{"formula": "Ge3Si3N8", "sg": "P-6", "case": "Bi substituting for Ge, 1 in 6", "xc": "DFT (PBEsol)", "remark": "doubtful", "net spin moment of the cell [μB]": 0.500, "largest spin moment on one atom [μB]": 0.098}
{"formula": "TaNbO5", "sg": "Pm, no. 6", "case": "neutral H in an interstitial position, 28-atom cell", "xc": "DFT (PBEsol)", "net spin moment of the cell [μB]": 1, "largest spin moment on one atom [μB]": 0.249}
{"formula": "NaCu3TiSe4", "sg": "P-43m", "case": "Cd substituting for Na, 1 in 4", "xc": "WC", "net spin moment of the cell [μB]": 0.939, "largest spin moment on one atom [μB]": 0.124}
{"formula": "beta-germanium nitride", "sg": "P6_3/m, no. 176", "case": "neutral Ge-site vacancy, 28-atom cell", "xc": "DFT (LDA)", "net spin moment of the cell [μB]": 4}
{"formula": "GaAlAs2", "sg": "P3m1, no. 156", "case": "Pb substituting for Al (site 3 of 3), 1 in 12", "xc": "DFT (r2SCAN)", "remark": "doubtful: the moment doesn't fit the electron count, so bands are partly filled on this k-mesh", "net spin moment of the cell [μB]": 0.732, "largest spin moment on one atom [μB]": 0.078}
{"formula": "SnSi3O8", "sg": "C2/m, no. 12", "case": "N substituting for O (next to 3 Si), 12.5% N", "xc": "DFT (PBE)", "net spin moment of the cell [μB]": 1, "largest spin moment on one atom [μB]": 0.582}
{"formula": "In2GaAlO6", "sg": "P-6m2, no. 187", "case": "Pb substituting for In, 1 in 8", "xc": "DFT (PBEsol)", "remark": "doubtful", "net spin moment of the cell [μB]": 0.125, "largest spin moment on one atom [μB]": 0.021}
{"formula": "Sr3CaHF7", "sg": "Amm2", "case": "neutral F vacancy (site 4 of 5), 24-atom cell", "xc": "DFT (PBEsol)", "net spin moment of the cell [μB]": 1, "largest spin moment on one atom [μB]": 0.041}
{"formula": "Ga2Al2NP3", "sg": "C2, no. 5", "case": "Ge substituting for N, 1 in 4", "xc": "PBE+D3(BJ)", "remark": "doubtful", "net spin moment of the cell [μB]": 0.106, "largest spin moment on one atom [μB]": 0.035}
{"formula": "InGa2N3", "sg": "Cm", "case": "Cd substituting for In (site 1 of 2), 1 in 4", "xc": "PW91", "remark": "doubtful", "net spin moment of the cell [μB]": 0.080, "largest spin moment on one atom [μB]": 0.025}
{"formula": "palmierite-type Sr3P2O8", "case": "F substituting for O (2-fold site), 3.12% F", "xc": "DFT (r2SCAN)", "net spin moment of the cell [μB]": 1, "largest spin moment on one atom [μB]": 0.312}
{"formula": "double perovskite Ba2ZnMoO6", "case": "neutral Zn-site vacancy, 40-atom cell", "xc": "DFT (r2SCAN)", "net spin moment of the cell [μB]": 2, "largest spin moment on one atom [μB]": 0.161}
{"formula": "InAl3Ga2N6", "sg": "Cm, no. 8", "case": "Eu substituting for In, 1 in 4", "xc": "DFT (PBEsol)", "net spin moment of the cell [μB]": 6, "largest spin moment on one atom [μB]": 5.892}
{"formula": "GeSiO4", "sg": "P2_1, no. 4", "case": "neutral Si-site vacancy, 24-atom cell", "xc": "DFT (LDA)", "net spin moment of the cell [μB]": 4, "largest spin moment on one atom [μB]": 0.903}
{"formula": "GeSi5N8", "sg": "Pm, no. 6", "case": "C substituting for N (site 6 of 8), 1 in 16", "xc": "DFT (PBEsol)", "net spin moment of the cell [μB]": 1, "largest spin moment on one atom [μB]": 0.365}
{"formula": "In2AlP2Sb", "sg": "P3m1, no. 156", "case": "neutral In-site vacancy (site 1 of 4), 36-atom cell", "xc": "DFT (PBEsol)", "remark": "doubtful: the moment doesn't fit the electron count, so bands are partly filled on this k-mesh", "net spin moment of the cell [μB]": 0.524, "largest spin moment on one atom [μB]": 0.071}
{"formula": "Hf2ZrS3Se3", "sg": "P3m1, no. 156", "case": "Br substituting for S (site 3 of 3), 1 in 12", "xc": "rSCAN", "remark": "doubtful", "net spin moment of the cell [μB]": 0.393, "largest spin moment on one atom [μB]": 0.095}
{"formula": "Hf4Ni4PbSi3", "sg": "P-43m, no. 215", "case": "neutral Ni antisite on the Hf site (site 2 of 2), 24-atom cell", "xc": "DFT (PBE)", "remark": "doubtful: the moment doesn't fit the electron count, so bands are partly filled on this k-mesh", "net spin moment of the cell [μB]": 2.341, "largest spin moment on one atom [μB]": 0.841}
{"formula": "W4SSe7", "sg": "P3m1", "case": "Bi substituting for Se (site 2 of 7), 1 in 21", "xc": "DFT (PBE)", "remark": "doubtful: the moment doesn't fit the electron count, so bands are partly filled on this k-mesh", "net spin moment of the cell [μB]": 0.625, "largest spin moment on one atom [μB]": 0.187}
{"formula": "LiCaN", "sg": "Pnma, no. 62", "case": "neutral Ca-site vacancy, 24-atom cell", "xc": "DFT (r2SCAN)", "net spin moment of the cell [μB]": 2, "largest spin moment on one atom [μB]": 0.464}
{"formula": "Ge3SiO8", "sg": "C2, no. 5", "case": "Sb substituting for Ge (site 2 of 2), 1 in 6", "xc": "DFT (r2SCAN)", "net spin moment of the cell [μB]": 1, "largest spin moment on one atom [μB]": 0.224}
{"formula": "perovskite KMgF3", "sg": "Pm-3m", "case": "neutral Mg vacancy, 40-atom cell", "xc": "PBE+D3", "net spin moment of the cell [μB]": 1.996, "largest spin moment on one atom [μB]": 0.216}
{"formula": "Y3SiF5", "sg": "P-62m, no. 189", "case": "neutral F-site vacancy (3-fold site), 27-atom cell", "xc": "DFT (LDA)", "remark": "doubtful", "net spin moment of the cell [μB]": 0.333, "largest spin moment on one atom [μB]": 0.116}
{"formula": "GeSiN2O", "sg": "Cm, no. 8", "case": "neutral Si-site vacancy, 30-atom cell", "xc": "DFT (PBEsol)", "net spin moment of the cell [μB]": 4}